At the r2SCAN on PBEsol geometries level, randomly distributed substitutional Ru on Ir sites in cubic Ir [Fm-3m, #225] (12.0 defects per 100 lattice sites) shows a rough share of the projected density of states at the Fermi level (on Ir) of 85 % and a rough share of the projected density of states at the Fermi level (on Ru) of 15 %.
According to DFT (PBEsol), randomly distributed substitutional Co on Si sites in cubic CoSi$_{2}$ [Fm-3m, #225] (2.9 per 100 lattice sites, i.e. 4% of the Si sublattice, ferromagnetic initialization) has a rough share of the projected density of states at the Fermi level (on Co) of 83 % and a rough share of the projected density of states at the Fermi level (on Si) of 17 %.